With DFT (PBEsol), we obtain for a (100) film of WP (tungsten phosphide) (about 8 Å thick, with Bi for the outermost P) a mean nearest-neighbour (NN) spacing of 2.533 Å, a thickness t measured between outermost atomic centres of 9.243 Å and a substituent–host nearest-neighbor distance in the film of 3.002 Å. Calculations on the (010) facet of W$_3$Ge$_2$Si$_4$ [Fmm2] (13.8 Å film) with DFT (PBEsol) yield a mean nearest-neighbour (NN) spacing of 2.554 Å, a slab thickness between the outermost nuclei of 11.88 Å and a smallest interatomic separation of 2.473 Å. With DFT (PBEsol), we obtain for the (100) facet of ordered Cd$_{0.4}$Hg$_{0.6}$Se$_{0.4}$Te$_{0.6}$ [Imm2] (6.8 Å film) a mean nearest-neighbour (NN) spacing of 2.685 Å, a slab thickness between the outermost nuclei of 4.990 Å and a smallest interatomic separation of 2.612 Å. With DFT (PBE), we obtain for the (110) surface of B2 RuAl [Pm-3m] (12.7 Å film) a mean nearest-neighbour (NN) spacing of 2.590 Å, a slab thickness between the outermost nuclei of 10.58 Å and a smallest interatomic separation of 2.580 Å. With DFT (PBEsol), we obtain for a (11-20) film of In2PAs (about 10 Å thick ({110} on the underlying cubic axes), with Al for the outermost In) a mean nearest-neighbour (NN) spacing of 2.581 Å, a thickness t measured between outermost atomic centres of 7.738 Å and a substituent–host nearest-neighbor distance in the film of 2.416 Å. Calculations on the (11$\bar{2}$0) facet of SrSnSe$_2$ (strontium tin selenide) [R$\bar{3}$m] (4.4 Å film) with DFT (PBE) yield a mean nearest-neighbour (NN) spacing of 2.791 Å, a slab thickness between the outermost nuclei of 1.906 Å and a smallest interatomic separation of 2.721 Å. Calculations on the (010) facet of AlNbO$_4$ (aluminum niobium oxide) [Pnc2] (6.9 Å film) with DFT (PBEsol) yield a mean nearest-neighbour (NN) spacing of 1.826 Å, a slab thickness between the outermost nuclei of 6.682 Å and a smallest interatomic separation of 1.793 Å. Calculations on the (11$\bar{2}$0) facet of Li$_2$ZnSi$_3$ (lithium zinc silicide) [P3m1] (8.1 Å film) with DFT (PBE) yield a mean nearest-neighbour (NN) spacing of 2.485 Å, a slab thickness between the outermost nuclei of 6.525 Å and a smallest interatomic separation of 2.335 Å. With DFT (PBE), we obtain for the (11$\bar{2}$0) facet of Cd$_3$S$_2$Te [P$\bar{3}$m1] (8.0 Å film) a mean nearest-neighbour (NN) spacing of 2.602 Å, a slab thickness between the outermost nuclei of 7.325 Å and a smallest interatomic separation of 2.508 Å. With DFT (PBE), we obtain for the (001) facet of marcasite FeTe$_2$ (9.7 Å film) (remark: doubtful) a mean nearest-neighbour (NN) spacing of 2.469 Å, a slab thickness between the outermost nuclei of 7.878 Å and a smallest interatomic separation of 2.404 Å. With DFT (PBEsol), we obtain for a (001) film of intermetallic FeCo$_2$ (about 8 Å thick ({0001} on the underlying hexagonal axes), with Ru for the outermost Fe) a mean nearest-neighbour (NN) spacing of 2.397 Å, a thickness t measured between outermost atomic centres of 6.202 Å and a substituent–host nearest-neighbor distance in the film of 2.503 Å. Calculations on the (001) facet of TiSe (titanium selenide) [Pnma] (9.3 Å film) with DFT (PBEsol) yield a mean nearest-neighbour (NN) spacing of 2.496 Å, a slab thickness between the outermost nuclei of 8.243 Å and a smallest interatomic separation of 2.446 Å.